| Formula | Case | Functional | Remark | Result |
|---|---|---|---|---|
| interfacial Ge dangling bond (Si₂Ge back-bonds) at SiO$_{2}$ on unstrained Si$_{0.5}$Ge$_{0.5}$(001) | 0.9 Å into the Si0.5Ge0.5 from interface 1, total charge 0, reaction: Ge• + H2O → Ge-OH + H | RPBE | one path at one site in one model; the released atom ends up bonded, not free; the products have a lower arrangement; not checked against measurements | final-state energy relative to the isolated neutral dangling bond and gas-phase H$_{2}$O 0.92 eV |
| reaction Ru(dmpd)2(g) + 28 H2O(g) → Ru(s) + 14 CO2(g) + 39 H2(g) | dmpd: 2,4-dimethylpentadienyl | ωB97M-V with measured sublimation enthalpies | this method missed its lab check | reaction enthalpy at 298 K 12.09 eV |
| OH adlayer on the Si-terminated (10$\bar{1}$1) surface of hexagonal MoSi$_{2}$ | surface cell area 1.07 nm² | rev-vdW-DF2 | the surface itself rearranges; a forced packing, past saturation | work function for an areal density of 17.8 adsorbates per nm² 3.46 eV; mean Bader charge per adsorbate at 17.8 per nm² -0.80 e |
| gaseous Pt(CO)3(PH3)⁻ | doublet, in loosely held pieces, anion of: tricarbonyl(phosphine)platinum | ωB97X-D3(BJ) | - | vibrational zero-point energy 1.300 eV |
| the gas-phase dissociation AlH(OiPr) → Al(OiPr) + H | - | ωB97M-V//ωB97X-D3(BJ) | not checked against measurements | bond dissociation energy D_0 1.28 eV |
| InGaZnO$_{4}$ (amorphous, quench rate = 270 K/ps) | Ga atom (bonded to 4 O at 1.78 to 1.86 Å), quenched sample no. 7, free of defects | HSE06 on r²SCAN geometries | such values missed their lab check; a learned potential made the glass | ⁷¹Ga quadrupolar coupling constant C_Q -15.5 MHz |
| brookite TiO2 with 4 Y for Ti and 2 O vacancies in 8 formula units | most stable of the configurations tested, unstressed | DFT (PBEsol) | the same calculation in r2SCAN+rVV10 missed its lab check; the rutile cell is probably only metastable; the brookite cell is probably only metastable; the brookite cell is partly reconstructed; these methods wrongly put other TiO2 phases below rutile; the brookite cell's phonons weren't tested | energy difference ΔE relative to the rutile structure -140.4 meV per formula unit |
| B impurity in a Σ7 [$\bar{1}$11](321) symmetric tilt boundary of BCC Mo | interstitial site, solute coverage 2.69 atoms/nm² | LAK + Landauer transport | the same calculation in r2SCAN missed its lab check on pure metals' clean boundaries; the solute changed the boundary's structure; may not be converged | excess specific resistance relative to the clean boundary 0.098 fΩ m²; area-normalized resistance 0.899 fΩ m²; electron reflection coefficient R (mean) 50.7 %; area-normalised Landauer conductance, G/A 0.5643 ×10¹⁵ S/m² |